ScFe2Si2 (space group Pbcm); PBEsol; magnetization M 0.00 μB per atom
Ge(AsO4)(OH)·H2O (space group P-1); r2SCAN+rVV10; average volume per atom 10.0 Å^3/atom